| formula | symmetry | case | method | remark | result |
|---|---|---|---|---|---|
| α-quartz germania | P3₁21 | nitrogen-nitrogen pair (N_O–N_O), charge state +1, total spin 1/2, approximate point group C1 | r²SCAN on HSE06 geometries | - | net spin on all the Ge atoms 0.01 electrons; net spin on all the N atoms 0.93 electrons; net spin on all the O atoms 0.06 electrons |
| first transition state in the aqueous cleavage of the Si-O bond of Si(CH2OH)(OH)2-OSiH3 (a cluster model of a low-k film or a silane's monolayer) by water (helped by H3PO4) | - | 3 further explicit waters, etchant at 1 mol/L, associative path; at this point: Si-O forms and H transfer | ωB97M-V/SMD//B3LYP-D4 | a structure keeps a stray imaginary mode | Si-O Wiberg bond order (bond to the leaving group) 0.51; intrinsic atomic orbital charge on the central Si 1.75 e; intrinsic atomic orbital charge on the leaving O -1.01 e; Si-O Wiberg bond order (forming bond) 0.48 |
| thermal ALD of Rh on Rh(100) from Rh(hfac)(CO)2, then O3 | - | doses: 10 Pa for 2 s then 100 Pa for 10 s, with 5 s purges, hfac: hexafluoroacetylacetonate | a mean-field microkinetic model on r²SCAN+rVV10//rev-vdW-DF2 (worse than guessing on published processes) | this model missed its lab check; depends on steps whose barriers are unknown; the model has no sink for the precursor's carbon, so any that stays limits growth; no sign that the precursor is stable; saturation is unsure, as dense layers rebuild the surface | highest temperature of the ALD window (scanned from 50 to 400 °C) 350 °C |
| bulk crystalline MnCl₂ | R-3m | etch reaction MnCl2(s) + CH3SH(g) → MnCl(SCH3)(g) + HCl(g) | r²SCAN+rVV10 | - | overall reaction energy per atom removed 3.02 eV |
| gaseous Ru(C6H6)(cod) | - | name: (benzene)(1,5-cyclooctadiene)ruthenium | G0W0@ωB97X-D3(BJ)//ωB97X-D3(BJ) | not checked against measurements | binding energy of occupied level 19 (counted from the highest, with levels of like energy grouped) 16.3 eV; binding energy of occupied level 20 (counted from the highest, with levels of like energy grouped) 16.4 eV; binding energy of occupied level 21 (counted from the highest, with levels of like energy grouped) 17.4 eV; binding energy of occupied level 22 (counted from the highest, with levels of like energy grouped) 17.9 eV; binding energy of occupied level 23 (counted from the highest, with levels of like energy grouped) 18.7 eV; binding energy of occupied level 24 (counted from the highest, with levels of like energy grouped) 20.0 eV |
| amorphous In-Ga-O with In:Ga = 1:2 | - | In atom (bonded to 6 O; 3.53 Å from the defect) at interstitial H (charge -1; as H on metal; nearest metals Ga at 1.7 Å, Ga at 1.9 Å, In at 3.3 Å, Ga at 3.4 Å and Ga at 3.4 Å) | LAK on r²SCAN geometries | such values missed their lab check, which had only other elements; a learned potential made the glass; usually not the lowest form at this charge | quadrupole coupling C_Q of ¹¹⁵In 161 MHz |
| reaction Si₃H₈* → SiH₃SiH₂SiH₂* + H* on Si-terminated tetragonal MoSi₂(112) precovered with 2.4 (CH₃)₃CN per nm² | - | periodic surface cell of 1.65 square nanometres | RPBE//rev-vdW-DF2 | the reactant is unbound in this method, so this means little | activation barrier from the adsorbed reactant 1.40 eV |
| SrZrO₃ perovskite (1 In replacing Zr, 1 H interstitial, 8-f.u. cell) | - | lowest-energy configuration found, zero stress, space group P1 | r²SCAN+rVV10 | not checked against measurements | share of O in the valence band edge 0.88; share of In in the valence band edge 0.09; share of Zr in the conduction band edge 0.87; share of Sr in the conduction band edge 0.07; share of O in the conduction band edge 0.06 |
| Tc-doped 2H-MoSe₂ (P63/mmc) with 4.17% of Mo sites substituted (6.7×10²⁰ cm⁻³) | - | bulk layered host, neutral dopants in periodic supercell geometry, lattice held at undoped r2SCAN+rVV10 values, site sym. mm2, w/o SOC | TASK on r²SCAN+rVV10 geometries | not checked against measurements; another form is close in energy, and other methods may prefer it | energy of the conduction valley at 0.25 of the way from K to H relative to the band edge (undoped host) 0.033 eV; depth of the valence valley at K below the valence band edge (undoped host) 0.329 eV; change on doping in the depth of the valence valley at K below the valence band edge -0.005 eV |
| SnF₄(001) facet | - | reaction Sn* + DME(g) → Sn(DME)* (DME = 1,2-dimethoxyethane) at a top Sn atom (originally bonded to 6 F), in-plane supercell area: 1.65 nm2 | RPBE//r²SCAN+rVV10 | not checked against measurements | reaction energy of the ligand's uptake -0.40 eV |
| CH₂-bridged OSG (SiCOH) with CH₂ at 25% of the bridging sites (modeled as Si₃₂C₁₆O₄₈H₃₂) | - | reaction Si-C + CH3OH → Si-OCH3 + H-C of one molecule with one Si-C bond, on average for 3 bonds taken as representative | rev-vdW-DF2 on r²SCAN+rVV10 geometries | the same calculation in r2SCAN+rVV10 missed its lab check on reaction energies; the glass is a bond-switching model | reaction energy (from the free gas and the empty glass, negative if favourable) -0.17 eV |
| gaseous Ge(OH)2 | - | name: dihydroxogermanium | G0W0@ωB97X-D3(BJ)//ωB97X-D3(BJ) | - | binding energy of occupied level 1 (counted from the highest, with levels of like energy grouped) 10.3 eV; binding energy of occupied level 2 (counted from the highest, with levels of like energy grouped) 11.7 eV; binding energy of occupied level 3 (counted from the highest, with levels of like energy grouped) 12.7 eV; binding energy of occupied level 4 (counted from the highest, with levels of like energy grouped) 12.8 eV; binding energy of occupied level 5 (counted from the highest, with levels of like energy grouped) 14.2 eV; binding energy of occupied level 6 (counted from the highest, with levels of like energy grouped) 16.9 eV |